Computed values

According to ωB97X-D3(BJ), the protonolysis reaction TaCl4I(g) + HI(g) → TaCl3I2(g) + HCl(g) has a d(Ta-Cl) for the reacting bond of reactant 1 of 2.31 Å, a Mayer's bond order for the reacting tantalum-chlorine bond in the first-listed reactant of 1.16, a Hirshfeld charge q_Ta in reactant 1 of 0.54 e, a second reactant's reacting H–I bond length of 1.61 Å and a Mayer bond order of the second reactant's reacting hydrogen–iodine bond of 0.99.